We ran ωB97M-V//ωB97X-D3(BJ) on the gas-phase ligand exchange Sc(MeCp)3 + Al(CH3)3 → Sc(MeCp)2(CH3) + Al(MeCp)(CH3)2 (remark: not checked against measurements) and found that its transition-state enthalpy at 298 K (relative to the separated reactants, singlet path, step 1 of 2) is -2.7 kJ/mol.

When the gas-phase ligand exchange Nb(CH3)3Cl2 + Zn(C2H5)2 → Nb(C2H5)(CH3)3Cl + Zn(C2H5)Cl is calculated with PW6B95-D3(BJ)//ωB97X-D3(BJ) (remark: not checked against measurements; DFT didn't confirm the whole path; the saddle lies below the separated products; a lower saddle may exist; part of the path wasn't followed, so the barrier may be higher), the transition-state enthalpy at 298 K (relative to the separated reactants, singlet path) is 11.0 kJ/mol.

When the gas-phase ligand exchange NbI5 + TiCl4 → NbClI4 + TiCl3I is calculated with r2SCAN-D4//ωB97X-D3(BJ) (remark: not checked against measurements), the transition-state enthalpy at 298 K (relative to the separated reactants, singlet path, step 1 of 2) is -5.9 kJ/mol.

When the gas-phase silylation Ir(Me-amd)(CO)2 + Si2H6 → Ir(SiH3)(CO)2 + SiH3N(C(CH3)(NCH3))(CH3) (Me-amd: N,N'-dimethylacetamidinate) is calculated with PBE0-D3(BJ)//ωB97X-D3(BJ) (remark: not checked against measurements), the transition-state enthalpy at 298 K (relative to the separated reactants, singlet path, step 2 of 2) is 8.9 kJ/mol.

When the exchange reaction MoOF₄(g) + TiCl₄(g) → MoOClF₃(g) + TiCl₃F(g) is calculated with r2SCAN-D4//ωB97X-D3(BJ) (remark: not checked against measurements; part of the path wasn't followed, so the barrier may be higher), the transition-state enthalpy at 298 K (relative to the separated reactants, singlet path) is 20.2 kJ/mol.

We ran PBE0-D3(BJ)//ωB97X-D3(BJ) (ωB97X-V for some structures) on the vapor-phase conversion of NiCl₂ into Ni(NH₂)₂Cl₂ via N₂H₄ oxidative addition (remark: the same calculation in ωB97M-V missed its lab check on activation energies; spin-contaminated; part of the path wasn't followed, so the barrier may be higher) and found that its transition-state enthalpy at 298 K (relative to the separated reactants, singlet path) is 129.6 kJ/mol.

When the gas-phase ligand exchange Pt(CH3)2(cod) + AlI3 → Pt(CH3)(cod)I + Al(CH3)I2 (cod: 1,5-cyclooctadiene) is calculated with PW6B95-D3(BJ)//ωB97X-D3(BJ) (remark: not checked against measurements; the saddle lies below the separated products; part of the path wasn't followed, so the barrier may be higher), the transition-state enthalpy at 298 K (relative to the separated reactants, singlet path) is -77.0 kJ/mol.

We ran ωB97M-V//ωB97X-D3(BJ) on the gas-phase reaction Ru(C2H5)Cp(CO)2 + SiH3OH → Ru(OSiH3)Cp(CO)2 + C2H6 (second reactant: a molecular model of a lone silanol, in its smallest model; surface modeled: silica) (remark: not checked against measurements) and found that its transition-state enthalpy at 298 K (relative to the separated reactants, singlet path, step 1 of 2) is 147.8 kJ/mol.

When the protolytic elimination of HF from IrHF₅ + H₂ to form IrH₂F₄ in the gas phase is calculated with PBE0-D3(BJ)//ωB97X-D3(BJ) (remark: the same calculation in ωB97M-V missed its lab check on activation energies; one step's saddle wasn't found in DFT; a far lower saddle may exist; strong spin-orbit coupling is left out), the transition-state enthalpy at 298 K (relative to the separated reactants, doublet path, step 1 of 2) is 156.7 kJ/mol.

We ran PBE0-D3(BJ)//ωB97X-D3(BJ) on the gas-phase ligand exchange Ti(CH3)2Cp2 + AlCl3 → Ti(CH3)2CpCl + AlCpCl2 (remark: not checked against measurements; a lower saddle may exist) and found that its transition-state enthalpy at 298 K (relative to the separated reactants, singlet path, step 1 of 2) is 10.2 kJ/mol.

When the gas-phase ligand exchange Ni(Me-amd)2 + SiH2Cl2 → Ni(Me-amd)Cl + SiH2ClN(C(CH3)(NCH3))(CH3) (Me-amd: N,N'-dimethylacetamidinate) is calculated with PBE0-D3(BJ)//ωB97X-D3(BJ) (remark: not checked against measurements), the transition-state enthalpy at 298 K (relative to the separated reactants, triplet path, step 2 of 2) is -21.1 kJ/mol.

We ran r2SCAN-D4//ωB97X-D3(BJ) on the gas-phase protolysis Pt(CH3)2(cod) + PH3 → Pt(CH3)(PH2)(cod) + CH4 (cod: 1,5-cyclooctadiene) (remark: the same calculation in ωB97M-V missed its lab check on activation energies) and found that its transition-state enthalpy at 298 K (relative to the separated reactants, singlet path, step 1 of 2) is 77.9 kJ/mol.

We ran ωB97M-V//ωB97X-D3(BJ) (ωB97X-V for some structures) on the exchange reaction WHF₅(g) + BH₃(g) → WH₂F₄(g) + BH₂F(g) (remark: not checked against measurements) and found that its transition-state enthalpy at 298 K (relative to the separated reactants, singlet path, step 2 of 2) is -53.8 kJ/mol.

We ran CCSD(T)//ωB97X-D3(BJ) on the gas-phase oxidative addition IrCp + CH4 → IrH(CH3)Cp (remark: the same calculation in ωB97M-V missed its lab check on activation energies; DFT didn't confirm the whole path; strong spin-orbit coupling is left out; its basis overbinds saddles with such heavy atoms, so the barrier is probably too low) and found that its transition-state enthalpy at 298 K (relative to the separated reactants, singlet path, step 2 of 2) is -66.3 kJ/mol.

When CpMo(CO)2(allyl)(g) + BCl₃(g) → CpMoCl(CO)2(g) + BCl₂CH₂CHCH₂(g) is calculated with PBE0-D3(BJ)//ωB97X-D3(BJ) (remark: not checked against measurements), the transition-state enthalpy at 298 K (relative to the separated reactants, singlet path, step 2 of 2) is 40.4 kJ/mol.

When the gas-phase protolysis IrF5I + HI → IrF4I2 + HF is calculated with PW6B95-D3(BJ)//ωB97X-D3(BJ) (remark: the same calculation in ωB97M-V missed its lab check on activation energies; strong spin-orbit coupling is left out), the transition-state enthalpy at 298 K (relative to the separated reactants, quartet path, step 1 of 2) is -4.8 kJ/mol.